* LuMgAlSiO6 (Pc, #7): DFT (r2SCAN) formation energy -3.2 eV per atom
* Mg2ZnTe3 (Cmc21, #36): hybrid DFT (HSE06) formation energy -0.9 eV per atom
* Hf5Nb2C6O2 (R-3m): DFT (r2SCAN) formation energy -1.4 eV per atom
* NaLi2Sr2GaAs2Te2 (P21/c, #14): r2SCAN+rVV10 formation energy -1.2 eV per atom
* Ta3WSiB4 (Pmmn): DFT (r2SCAN) formation energy -0.6 eV per atom
* Ba9Ca3La4Fe8O30 (P1): r2SCAN+U formation energy -2.8 eV per atom
* Nb3Ag (C2/m): DFT (r2SCAN) formation energy 0.0 eV per atom
* Ba3Sn2RuO9 (P4/mmm, #123): DFT (r2SCAN) formation energy -2.3 eV per atom
* BaScGa (P-62m, #189): DFT (PBEsol) formation energy -0.2 eV per atom
* ZnIn2SnN4 (Pmn21, #31): DFT (r2SCAN) formation energy -0.1 eV per atom
* Sr7PbO8 (Fm-3m, #225): hybrid DFT (HSE06) formation energy -2.5 eV per atom
* Rh2Pd5Au6Hg2Cd12 (C2/m, #12): DFT (r2SCAN) formation energy -0.3 eV per atom
* Ti8O15 (C2/m, #12): DFT (r2SCAN) formation energy -3.3 eV per atom; vs measured: Ti8O15 (P-1): formation enthalpy = -7105 kJ/mol (298 K)
* RbNa(HNO3)6(NO3)2 (R3): r2SCAN+D3 formation energy -0.6 eV per atom
* KZr2O2N (P63mc, #186): DFT (r2SCAN) formation energy -2.5 eV per atom
* Sn2Si5O12 (I-42m, #121): DFT (r2SCAN) formation energy -2.5 eV per atom
* ZnInI3 (P42/nmc): r2SCAN+rVV10 formation energy -0.6 eV per atom
* Ta4Bi (I4/mmm): r2SCAN+rVV10 formation energy 0.0 eV per atom
* IrPd8Au3Sb12 (P-31m, #162): DFT (r2SCAN) formation energy -0.3 eV per atom
* KScO2 (I-42d, #122): DFT (r2SCAN) formation energy -2.9 eV per atom
* triclinic La2W2O9: hybrid DFT (HSE06) formation energy -2.8 eV per atom; vs measured: formation enthalpy = -3707 kJ/mol
* Cd2PCl (I-42d, #122): DFT (r2SCAN) formation energy -0.6 eV per atom
* KZnP (P63/mmc, #194): DFT (r2SCAN) formation energy -0.6 eV per atom
* Ba2Sr2ZnSc2HfO8Te2 (I-4m2, #119): DFT (r2SCAN) formation energy -3.1 eV per atom